the gas-phase electron-impact dissociative ionization TaCl₃ + e⁻ → Cl⁺ + TaCl₂ + 2e⁻ was studied in B2GP-PLYP-D3(BJ)//ωB97X-D3(BJ) (remark: not checked against measurements; a ground state's spin is unsure), where its 0 K thermochemical threshold energy equals 17.76 eV.
the gas-phase dissociative ionization e⁻ + BCl3(PMe3) → BCl3 + PMe3⁺ + 2 e⁻ was studied in r2SCAN-D4//ωB97X-D3(BJ) (remark: not checked against measurements), where its 0 K thermochemical threshold energy equals 8.82 eV.
Within PBE0-D3(BJ)//ωB97X-D3(BJ), the Cl-loss channel forming HfCl(NH₃)⁻ in DEA to gaseous HfCl₂(NH₃) (remark: not checked against measurements; a ground state's spin is unsure) is found to have a 0 K thermochemical threshold energy of 4.71 eV.
the gas-phase ion-pair formation e⁻ + PO2I → POI⁺ + O⁻ + e⁻ was studied in PBE0-D3(BJ)//ωB97X-D3(BJ) (remark: not checked against measurements), where its 0 K thermochemical threshold energy equals 13.30 eV.
Within r2SCAN-D4//ωB97X-D3(BJ), electron-impact dissociative attachment of BOCl gas forming BCl and O⁻ (remark: not checked against measurements) is found to have a 0 K thermochemical threshold energy of 6.90 eV.
the gas-phase electron-impact dissociative ionization MgCl(SH) + e⁻ → Cl⁺ + Mg(SH) + 2e⁻ was studied in PBE0-D3(BJ)//ωB97X-D3(BJ) (remark: not checked against measurements), where its 0 K thermochemical threshold energy equals 17.60 eV.
Within CCSD(T)//ωB97X-D3(BJ), the gas-phase ion-pair formation e⁻ + LaHEt2 → LaHEt⁺ + C2H5⁻ + e⁻ (remark: not checked against measurements) is found to have a 0 K thermochemical threshold energy of 7.98 eV.
the gas-phase dissociative electron attachment e⁻ + NbO2(OH) → NbO2 + OH⁻ was studied in PBE0-D3(BJ)//ωB97X-D3(BJ) (remark: not checked against measurements), where its 0 K thermochemical threshold energy equals 3.23 eV.
Within ωB97M-V//ωB97X-D3(BJ), the gas-phase dissociative electron attachment e⁻ + C6H5I → C6H4I (SMILES Ic1[c]cccc1) + H⁻ (parent molecule: iodobenzene) (remark: not checked against measurements) is found to have a 0 K thermochemical threshold energy of 4.09 eV.
Within CCSD(T)//ωB97X-D3(BJ), the gas-phase dissociative ionization e⁻ + RhMeCl2 → RhMeCl + Cl⁺ + 2 e⁻ (remark: not checked against measurements; a ground state's spin is unsure) is found to have a 0 K thermochemical threshold energy of 15.92 eV.
Within ωB97M-V//ωB97X-D3(BJ), the gas-phase dissociative ionization e⁻ + SiF4(py) → SiF4 + pyridine⁺ + 2 e⁻ (py: pyridine) (remark: not checked against measurements) is found to have a 0 K thermochemical threshold energy of 9.52 eV.
Within CCSD(T)//ωB97X-D3(BJ), the gas-phase dissociative ionization e⁻ + GaMe(OiPr) → GaMe⁺ + OiPr + 2 e⁻ (remark: not checked against measurements) is found to have a 0 K thermochemical threshold energy of 10.31 eV.
the gas-phase dissociative electron attachment e⁻ + Sn(NMe2)4 → Sn(NMe2)3 + NMe2⁻ was studied in r2SCAN-D4//ωB97X-D3(BJ) (remark: not checked against measurements), where its 0 K thermochemical threshold energy equals 1.47 eV.
Within r2SCAN-D4//ωB97X-D3(BJ), the gas-phase dissociative ionization e⁻ + Mo(CNMe) → Mo⁺ + CNMe + 2 e⁻ (CNMe: methyl isocyanide) (remark: not checked against measurements; a ground state's spin is unsure) is found to have a 0 K thermochemical threshold energy of 8.37 eV.
Within r2SCAN-D4//ωB97X-D3(BJ), the gas-phase electron-impact dissociative ionization SO₂Cl + e⁻ → Cl⁺ + SO₂ + 2e⁻ (remark: not checked against measurements) is found to have a 0 K thermochemical threshold energy of 13.91 eV.
H-atom loss on electron ionization of gaseous ZnHF (products: ZnF⁺ + H + 2 e⁻) was studied in B2GP-PLYP-D3(BJ)//ωB97X-D3(BJ) (remark: not checked against measurements), where its 0 K thermochemical threshold energy equals 12.79 eV.